* GaInSn2Sr3 (space group #44): r2SCAN imaginary part of the interband dielectric function at 0.5 eV 4.0, imaginary part of the interband dielectric function at 0.75 eV 5.1, imaginary part of the interband dielectric function at 1 eV 12, imaginary part of the interband dielectric function at 1.25 eV 14, imaginary part of the interband dielectric function at 1.5 eV 12, imaginary part of the interband dielectric function at 2 eV 16
* B2Mn5NbSc2 (space group #127): r2SCAN bare plasma frequency ωpl 3.15 eV, r.m.s. Fermi speed 3.11 ×10⁵ m/s, figure of merit ρ0λ 17.7 ×10⁻¹⁶ Ω m², lowest Drude plasma frequency 1.76 eV, plasma frequency along the direction where it is highest 4.84 eV, resistivity–mean free path product along the best axis 8.03 ×10⁻¹⁶ Ω m²
* Mg3N4SnSr (space group #88), 119Sn Mössbauer effect: r2SCAN Sn isomer shift relative to CaSnO3 or SnO2 0.93 mm/s, Sn quadrupole splitting -0.83 mm/s, EFG Vzz (Sn) 9.52 ×10²¹ V/m², ηQ(Sn) 0.57
* F6NiSr2 (space group #136): r2SCAN+U shifted to the HSE06 gap direct optical absorption onset E_onset at 1 μm⁻¹ 7.89 eV, computed E_onset − Eg 1.47 eV, direct optical absorption onset E_onset at 10 μm⁻¹ 8.24 eV, direct optical absorption coefficient α at λ = 589 nm 0.00 per μm, theoretical maximum power conversion efficiency of a 0.5 μm thick solar cell from direct absorption 0.0 %